Simulation summary

Compound & Case & Method & Remark & Result \\
\hline
one Se atom on free-standing monolayer h-BN with a Stone-Wales defect & the relaxed defect's two sides differ, and one is called the upper, at the transition state for passing through & r²SCAN+rVV10 & bonds of the sheet break open; new bonds form within the sheet; the atom heals the defect & z − z$_{mid}$ (height above the sheet's mid-plane) 0.07 angstrom; AIM atomic charge q(Se) -1.23 e; m_Se within the PAW augmentation sphere 0.00 Bohr magnetons; nearest-neighbour Se(guest)–B(sheet) separation 1.81 angstrom; maximum displacement d$_{max}$ of any atom in the sheet 2.33 angstrom; sheet deformation energy 5.79 eV \\
monoclinic HfO$_2$ & native O interstitial complexed with a Ti substitutional on Hf, charge -1, spin 1/2, about C1 symmetry, nucleus: O with 3 Hf at 2.04 to 2.15 Å, 2.53 Å from the atom with the most spin & HSE06 & this charge is never the stable one & principal component of A(¹⁷O) with the smallest absolute value -1.89 MHz; ¹⁷O principal hyperfine coupling constant (middle by magnitude) -1.95 MHz; largest-magnitude principal value of the ¹⁷O hyperfine tensor -19.1 MHz; core-polarisation term of the isotropic ¹⁷O HFCC 4.55 MHz \\